Computed values

crystal & space group & system & theory & remark & result & measured \\
\hline
triclinic CrV$_2$O$_4$ & P1 & - & DFT (r2SCAN) & the magnetic order is undecided & net moment 0.3 μB/atom & - \\
triclinic Zn$_8$Ga$_4$NbSb$_3$N$_{16}$(2$\bar{1}$1) surface & P1 & - & DFT (r2SCAN) & may be polar & surface energy 1.4 J/m2 & - \\
orthorhombic VFeB$_6$ & Pmn2$_1$ & - & DFT (r2SCAN) & - & volume 7 Å³/atom & - \\
monoclinic Mg$_2$Fe$_3$Ni$_9$P$_7$ & P2$_1$/m & - & DFT (r2SCAN) & - & density 6.40 g/cm³; energy above competing phases -34 meV/atom; cohesive energy 4.52 eV/atom; states at Fermi level 0.46 per eV per atom & - \\
triclinic CoSc$_4$AlNb$_6$O$_{24}$ & P$\bar{1}$ & - & DFT (r2SCAN) & - & net moment 0.0 μB/atom & - \\
hexagonal MgPtGe(10$\bar{1}$1) surface & P$\bar{6}$2m & - & DFT (r2SCAN) & - & surface energy 1.0 J/m2 & - \\
cubic InN(110) surface & Pm$\bar{3}$n & - & HSE06, as a correction to r2SCAN+rVV10 & - & ionisation energy by HSE06 5.66 eV; electron affinity by HSE06 4.69 eV & InN (P63mc): electron affinity = 5.8 eV (approximate) \\
Cu3Al & Pmmn & (121) surface & r2SCAN+rVV10 & - & work function 4.8 eV & - \\
cubic Ca$_3$SnTe$_4$ & Pm$\bar{3}$m & - & the study of doping limits (r2SCAN+rVV10, against HSE06's band edges) & - & n-type doping limit below the conduction-band bottom 0.51 eV & - \\
monoclinic Al$_3$IrS$_6$ & Cc & - & r2SCAN+rVV10 & - & bulk modulus 62 GPa & - \\
monoclinic Sr$_6$PtTi$_5$O$_{18}$ & C2/m & - & DFT (r2SCAN) & - & volume 12 Å³/atom & - \\
tetragonal ordered GaSb$_{0.5}$As$_{0.5}$ & I$\bar{4}$2d & - & HSE06+D3 & - & energy of formation -0.3 eV/atom & - \\